{"formula": "Ca1 Ga3 Rh2", "sg": "Cmcm, no. 63", "xc": "r2SCAN", "V_zz at the Ca nucleus [×10²¹ V/m²]": -2.01, "EFG asymmetry parameter η at the Ca site": 0.56, "absolute value of the nuclear quadrupole coupling constant of calcium [MHz]": 1.99, "highest NQR transition frequency for Ca [MHz]": 0.412, "V_zz at the Rh nucleus [×10²¹ V/m²]": -6.67, "EFG asymmetry parameter η at the Rh site": 0.45}
{"formula": "Ge1 Rh2 Ta1", "sg": "Cmcm, no. 63", "xc": "r2SCAN", "V_zz at the Rh nucleus [×10²¹ V/m²]": 5.28, "EFG asymmetry parameter η at the Rh site": 0.44, "V_zz at the Ta nucleus [×10²¹ V/m²]": 15.6, "EFG asymmetry parameter η at the Ta site": 0.11, "absolute value of the nuclear quadrupole coupling constant of tantalum [MHz]": 1193, "highest NQR transition frequency for Ta [MHz]": 255}